Calculated properties

With PBEsol, we obtain for Ru3PtGeSi3 (P4mm) a formation energy of -0.48 eV/atom.
With PBEsol, we obtain for Zn4Te3Se (Amm2) a formation energy of -0.40 eV/atom.
With PBEsol, we obtain for InGa4P5 (Imm2) a formation energy of -0.36 eV/atom.
Calculations on NbRhSi (F-43m) with LDA yield a formation energy of -0.68 eV/atom.
Calculations on Ba2Mn2FeCoP4 (C222) with HSE06 (remark: doubtful: a missing or small moment may come from starting with too little spin, or none) yield a formation energy of -0.29 eV/atom.
Calculations on V2Ru2Co3Pt (Fmmm) with r2SCAN yield a formation energy of -0.12 eV/atom.
Calculations on V4Pt (R-3m) with PET-MAD-S 1.6 (machine-learned potential) yield a formation energy of -0.32 eV/atom.
Calculations on SrNiAuZn (R3m) with r2SCAN+rVV10 yield a formation energy of -0.35 eV/atom.
Calculations on RbHg2InSe4 (I222) with LDA yield a formation energy of -0.55 eV/atom.
Calculations on Au2GeSiS4 (Fmm2) with PET-OMat-S (machine-learned potential) yield a formation energy of -0.18 eV/atom.
Calculations on HgHfBr6 (R-3) with PBEsol yield a formation energy of -1.15 eV/atom.
Calculations on BaCaCu4Si4 (Cmmm) with PBEsol yield a formation energy of -0.36 eV/atom.
Calculations on half-Heusler TiRhSb (F-43m) with PBEsol yield a formation energy of -0.85 eV/atom.
Calculations on TiTaMoIr (F-43m) with LDA yield a formation energy of -0.59 eV/atom.
With PBEsol, we obtain for Al4Se3S2 (C2/m) a formation energy of -0.76 eV/atom.
With HSE06+D3(BJ), we obtain for AgGaP2S6 (C2) a formation energy of -0.50 eV/atom.